Calculated properties

formula, space group, system, theory, remark, result
alpha-alumina, -, "Ga–C defect pair (Ga_Al–C_O), most stable configuration of each charge state", HSE06, the supercell may bias an open shell's anisotropy; not checked against measurements, lowest principal value of the elastic dipole (positive if it expands the crystal) (charge 0) 9.9 eV; middle principal value of the elastic dipole (positive if it expands the crystal) (charge 0) 10.0 eV; highest principal value of the elastic dipole (positive if it expands the crystal) (charge 0) 19.5 eV
bromellite (beryllium oxide), -, "Sb interstitial (Sb_i), lowest-energy state along the hop path", HSE06, a rival form or path lies close; not checked against measurements, "lowest principal value of the elastic dipole (positive if it expands the crystal) (charge -1, Fermi level at the valence band top) 38.2 eV; middle principal value of the elastic dipole (positive if it expands the crystal) (charge -1, Fermi level at the valence band top) 48.0 eV; highest principal value of the elastic dipole (positive if it expands the crystal) (charge -1, Fermi level at the valence band top) 67.6 eV"
beta-silicon carbide, -, "Pt interstitial (Pt_i), lowest-energy state along the hop path", r²SCAN, a rival form or path lies close; not checked against measurements, "lowest principal value of the elastic dipole (positive if it expands the crystal) (charge +2, Fermi level at the valence band top) 26.9 eV; middle principal value of the elastic dipole (positive if it expands the crystal) (charge +2, Fermi level at the valence band top) 27.9 eV; highest principal value of the elastic dipole (positive if it expands the crystal) (charge +2, Fermi level at the valence band top) 47.1 eV"
monoclinic HfO2, P21/c, "N on O's site next to Nb on Hf's site, in its lowest form at each charge", HSE06, the supercell may bias an open shell's anisotropy; not checked against measurements, "lowest principal value of the elastic dipole (positive if it expands the crystal) (charge -1, Fermi level at the valence band top) -2.6 eV; middle principal value of the elastic dipole (positive if it expands the crystal) (charge -1, Fermi level at the valence band top) -1.5 eV; highest principal value of the elastic dipole (positive if it expands the crystal) (charge -1, Fermi level at the valence band top) 3.8 eV"
rutile germanium dioxide, -, "Hg substitutional on Ge (Hg_Ge), most stable configuration of each charge state", DD-r2SCAN, the supercell may bias an open shell's anisotropy; not checked against measurements, lowest principal value of the elastic dipole (positive if it expands the crystal) (charge 0) 14.8 eV; middle principal value of the elastic dipole (positive if it expands the crystal) (charge 0) 19.4 eV; highest principal value of the elastic dipole (positive if it expands the crystal) (charge 0) 26.7 eV
diamond cubic Si, Fd-3m, "Bi on Si's site next to a vacancy of Si, in its lowest form at each charge", HSE06, the spin is unsure, "lowest principal value of the elastic dipole (positive if it expands the crystal) (charge +1, Fermi level at the valence band top) -4.1 eV; middle principal value of the elastic dipole (positive if it expands the crystal) (charge +1, Fermi level at the valence band top) 2.1 eV; highest principal value of the elastic dipole (positive if it expands the crystal) (charge +1, Fermi level at the valence band top) 6.4 eV"
monoclinic gallium oxide, -, "O–S defect pair (O_i–S_O), most stable configuration of each charge state", HSE06, not checked against measurements, lowest principal value of the elastic dipole (positive if it expands the crystal) (charge 0) 18.6 eV; middle principal value of the elastic dipole (positive if it expands the crystal) (charge 0) 21.2 eV; highest principal value of the elastic dipole (positive if it expands the crystal) (charge 0) 29.8 eV
rock-salt magnesium oxide, -, "Fe interstitial (Fe_i), lowest-energy state along the hop path", r²SCAN, a rival form or path lies close; the supercell may bias an open shell's anisotropy; not checked against measurements, "lowest principal value of the elastic dipole (positive if it expands the crystal) (charge +2, Fermi level at the valence band top) 14.3 eV; middle principal value of the elastic dipole (positive if it expands the crystal) (charge +2, Fermi level at the valence band top) 30.8 eV; highest principal value of the elastic dipole (positive if it expands the crystal) (charge +2, Fermi level at the valence band top) 34.2 eV"
alpha-germanium, -, "F–Si defect pair (F_i–Si_Ge), most stable configuration of each charge state", HSE06, -, "lowest principal value of the elastic dipole (positive if it expands the crystal) (charge +1, Fermi level at the valence band top) 2.9 eV; middle principal value of the elastic dipole (positive if it expands the crystal) (charge +1, Fermi level at the valence band top) 2.9 eV; highest principal value of the elastic dipole (positive if it expands the crystal) (charge +1, Fermi level at the valence band top) 14.6 eV"
HfZrO4, Pc, "La on Zr's site next to Sr on Hf's site, an ordered alloy, in its lowest form at each charge", r²SCAN, the supercell may bias an open shell's anisotropy; not checked against measurements, lowest principal value of the elastic dipole (positive if it expands the crystal) (charge 0) 27.3 eV; middle principal value of the elastic dipole (positive if it expands the crystal) (charge 0) 40.9 eV; highest principal value of the elastic dipole (positive if it expands the crystal) (charge 0) 47.6 eV
rutile tin dioxide, -, "Ar interstitial (Ar_i), lowest-energy state along the hop path", r²SCAN, not checked against measurements, lowest principal value of the elastic dipole (positive if it expands the crystal) (charge 0) 11.7 eV; middle principal value of the elastic dipole (positive if it expands the crystal) (charge 0) 18.1 eV; highest principal value of the elastic dipole (positive if it expands the crystal) (charge 0) 18.1 eV
C-type yttrium oxide, -, "Si–Al defect pair (Si_Y–Al_Y), most stable configuration of each charge state", r²SCAN, not checked against measurements, "lowest principal value of the elastic dipole (positive if it expands the crystal) (charge -1, Fermi level at the valence band top) -12.0 eV; middle principal value of the elastic dipole (positive if it expands the crystal) (charge -1, Fermi level at the valence band top) -6.9 eV; highest principal value of the elastic dipole (positive if it expands the crystal) (charge -1, Fermi level at the valence band top) -5.1 eV"
fcc gold, -, "vacancy–In defect pair (V_Au–In_Au), lowest-energy state along the hop path", PBEsol, a rival form or path lies close; this method missed its lab check, lowest principal value of the elastic dipole (positive if it expands the crystal) -4.9 eV; middle principal value of the elastic dipole (positive if it expands the crystal) -4.3 eV; highest principal value of the elastic dipole (positive if it expands the crystal) -3.9 eV
cubic gallium antimonide, -, "vacancy–Zn defect pair (V_Sb–Zn_Ga), most stable configuration of each charge state", HSE06, not checked against measurements, "lowest principal value of the elastic dipole (positive if it expands the crystal) (charge +2, Fermi level at the valence band top) 7.5 eV; middle principal value of the elastic dipole (positive if it expands the crystal) (charge +2, Fermi level at the valence band top) 10.2 eV; highest principal value of the elastic dipole (positive if it expands the crystal) (charge +2, Fermi level at the valence band top) 10.2 eV"
wurtzite ZnO, P63mc, "Sn on Zn's site next to a vacancy of O, in its lowest form at each charge", HSE06, not checked against measurements, "lowest principal value of the elastic dipole (positive if it expands the crystal) (charge +2, Fermi level at the valence band top) 7.9 eV; middle principal value of the elastic dipole (positive if it expands the crystal) (charge +2, Fermi level at the valence band top) 10.1 eV; highest principal value of the elastic dipole (positive if it expands the crystal) (charge +2, Fermi level at the valence band top) 10.5 eV"
baddeleyite (zirconia), -, "Pt interstitial (Pt_i), lowest-energy state along the hop path", r²SCAN, a rival form or path lies close; not checked against measurements, "lowest principal value of the elastic dipole (positive if it expands the crystal) (charge +2, Fermi level at the valence band top) 7.5 eV; middle principal value of the elastic dipole (positive if it expands the crystal) (charge +2, Fermi level at the valence band top) 16.4 eV; highest principal value of the elastic dipole (positive if it expands the crystal) (charge +2, Fermi level at the valence band top) 18.6 eV"
zinc-blende gallium phosphide, F-43m, "Sb interstitial (Sb_i), lowest-energy state along the hop path", PBEsol, a rival form or path lies close; not checked against measurements, "lowest principal value of the elastic dipole (positive if it expands the crystal) (charge -1, Fermi level at the valence band top) 14.2 eV; middle principal value of the elastic dipole (positive if it expands the crystal) (charge -1, Fermi level at the valence band top) 17.2 eV; highest principal value of the elastic dipole (positive if it expands the crystal) (charge -1, Fermi level at the valence band top) 23.8 eV"
wurtzite GaN, P63mc, "Ca on Ga's site next to Mg on Ga's site, in its lowest form at each charge", DD-r2SCAN, the pair may not be bound; not checked against measurements, "lowest principal value of the elastic dipole (positive if it expands the crystal) (charge -2, Fermi level at the valence band top) 17.9 eV; middle principal value of the elastic dipole (positive if it expands the crystal) (charge -2, Fermi level at the valence band top) 19.6 eV; highest principal value of the elastic dipole (positive if it expands the crystal) (charge -2, Fermi level at the valence band top) 19.9 eV"
alpha-quartz silica, P3_221, "Mg–Ge defect pair (Mg_Si–Ge_Si), most stable configuration of each charge state", DD-r2SCAN, not checked against measurements, "lowest principal value of the elastic dipole (positive if it expands the crystal) (charge -2, Fermi level at the valence band top) 0.9 eV; middle principal value of the elastic dipole (positive if it expands the crystal) (charge -2, Fermi level at the valence band top) 2.9 eV; highest principal value of the elastic dipole (positive if it expands the crystal) (charge -2, Fermi level at the valence band top) 7.6 eV"
bixbyite indium oxide, -, "W–N defect pair (W_In–N_O), most stable configuration of each charge state", DD-r2SCAN, the pair may not be bound; not checked against measurements, "lowest principal value of the elastic dipole (positive if it expands the crystal) (charge +4, Fermi level at the valence band top) 5.4 eV; middle principal value of the elastic dipole (positive if it expands the crystal) (charge +4, Fermi level at the valence band top) 10.8 eV; highest principal value of the elastic dipole (positive if it expands the crystal) (charge +4, Fermi level at the valence band top) 11.7 eV"
wurtzite aluminum nitride, -, "Zr–Ge defect pair (Zr_Al–Ge_Al), most stable configuration of each charge state", DD-r2SCAN, not checked against measurements, "lowest principal value of the elastic dipole (positive if it expands the crystal) (charge -1, Fermi level at the valence band top) 13.2 eV; middle principal value of the elastic dipole (positive if it expands the crystal) (charge -1, Fermi level at the valence band top) 25.8 eV; highest principal value of the elastic dipole (positive if it expands the crystal) (charge -1, Fermi level at the valence band top) 28.8 eV"
zinc-blende indium phosphide, -, "Sn–Cd defect pair (Sn_In–Cd_In), most stable configuration of each charge state", DD-r2SCAN, -, lowest principal value of the elastic dipole (positive if it expands the crystal) (charge 0) -0.2 eV; middle principal value of the elastic dipole (positive if it expands the crystal) (charge 0) 0.0 eV; highest principal value of the elastic dipole (positive if it expands the crystal) (charge 0) 0.0 eV
zinc-blende cadmium telluride, F-43m, "vacancy–Na defect pair (V_Cd–Na_Cd), most stable configuration of each charge state", r²SCAN, not checked against measurements, "lowest principal value of the elastic dipole (positive if it expands the crystal) (charge -1, Fermi level at the valence band top) -9.6 eV; middle principal value of the elastic dipole (positive if it expands the crystal) (charge -1, Fermi level at the valence band top) -3.0 eV; highest principal value of the elastic dipole (positive if it expands the crystal) (charge -1, Fermi level at the valence band top) -2.1 eV"
sinoite (disilicon dinitride oxide), -, "vacancy–Al defect pair (V_N–Al_Si), most stable configuration of each charge state", HSE06, not checked against measurements, lowest principal value of the elastic dipole (positive if it expands the crystal) (charge 0) -6.4 eV; middle principal value of the elastic dipole (positive if it expands the crystal) (charge 0) 0.4 eV; highest principal value of the elastic dipole (positive if it expands the crystal) (charge 0) 5.6 eV
cubic Sc2O3, Ia-3, "interstitial Ge, in the lowest form on its migration path", PBEsol, not checked against measurements, "lowest principal value of the elastic dipole (positive if it expands the crystal) (charge +4, Fermi level at the valence band top) 13.5 eV; middle principal value of the elastic dipole (positive if it expands the crystal) (charge +4, Fermi level at the valence band top) 13.5 eV; highest principal value of the elastic dipole (positive if it expands the crystal) (charge +4, Fermi level at the valence band top) 16.2 eV"
cubic diamond (carbon), -, "Ru interstitial (Ru_i), lowest-energy state along the hop path", r²SCAN, a rival form or path lies close; this method missed its lab check, lowest principal value of the elastic dipole (positive if it expands the crystal) (charge 0) 44.7 eV; middle principal value of the elastic dipole (positive if it expands the crystal) (charge 0) 49.3 eV; highest principal value of the elastic dipole (positive if it expands the crystal) (charge 0) 96.0 eV
rhombohedral lanthanum aluminate, R-3c, "N–N defect pair (N_O–N_O), most stable configuration of each charge state", HSE06, "rough, as the host's stress is far from linear; the supercell may bias an open shell's anisotropy; not checked against measurements", "lowest principal value of the elastic dipole (positive if it expands the crystal) (charge +2, Fermi level at the valence band top) 4.4 eV; middle principal value of the elastic dipole (positive if it expands the crystal) (charge +2, Fermi level at the valence band top) 14.8 eV; highest principal value of the elastic dipole (positive if it expands the crystal) (charge +2, Fermi level at the valence band top) 18.6 eV"